## AlZn3Zr4 (P4/mmm, no. 123), (110) surface, slab thickness = 4.3 Å
DFT-r2SCAN results
γ_surf: 1.71 J m-2

## InCuAg2S4 (I-4, no. 82), (100) surface, slab thickness = 8.4 Å
r2SCAN+D3(BJ)-ATM results
remark: doubtful: it includes the strain energy of another functional's geometry
γ_surf: 0.55 J m-2